Computed values

formula & symmetry & system & method & remark & result \\
\hline
OsBe4Cd3Sn8P16 & I-4 & - & DFT-r2SCAN & - & heat of formation -0.16 eV/atom \\
GeAs$_{2}$Te$_{4}$ & R3m & - & DFT-HSE06 & without spin-orbit coupling & computed energy gap 0.05 eV \\
hexagonal lithium zinc antimonide & - & - & DFT-HSE06 & - & magnetic moment 0.00 μ_B/atom \\
HgTl$_{2}$O(0001) surface & R3m & - & band alignment in G0W0 (on r2SCAN's bands) & - & ionization energy (G0W0) 5.36 eV; depth of the G0W0 quasiparticle conduction band edge below the vacuum level 4.58 eV; G0W0 hole injection barrier from GaAs at the lowest-energy surface -0.38 eV; lower of the electron and hole barriers from GaAs (G0W0) -0.42 eV; G0W0 conduction band offset relative to GaAs for the most stable surface -0.42 eV \\
ZrSi2O6 & C2/c & - & r2SCAN+rVV10 & - & heat of formation -3.27 eV/atom \\
LuFe2Co & R-3m & (0001) surface & the study of adsorption in BEEF-vdW (on RPBE's structures) & - & BEEF-vdW error estimate for E$_{ads}$(O) 0.19 eV; BEEF-vdW error estimate for E$_{ads}$(C) 0.36 eV; BEEF-vdW ensemble uncertainty in the adsorption energy difference between C and O 0.42 eV \\
RaErAuTe$_{3}$ & Cmcm & - & DFT-HSE06 & 4f levels left out & computed energy gap 1.22 eV \\
Ti2SnN & P63/mmc & - & DFT-r2SCAN & - & equilibrium crystal shape (ECS) elongation 1.28; ECS flatness 1; largest {hkl} Wulff area fraction 42 %; Wulff-shape surface energy Σγ_hkl A$_{hkl}$/ΣA_hkl 1.358 J/m2; energy of formation for a particle 5 nanometres in size -1.004 eV/atom; Wulff shape sphericity Ψ 0.94 \\
Zn$_{2}$Sn$_{2}$Sb$_{3}$As & C2 & - & DFT-r2SCAN & - & magnetic moment 0.00 μ_B/atom \\
dititanium nitride & P4/nmm & - & DFT-r2SCAN & - & shear modulus G 118 GPa; modulus of elasticity 296 GPa \\
L12 Ni$_{3}$Cu & - & - & DFT-r2SCAN & - & heat of formation 0.05 eV/atom \\
RbYMnWO$_{6}$(001) surface & P2$_{1}$ & - & r2SCAN+U & - & E$_{vac}$ − E$_{VBM}$ 2.22 eV \\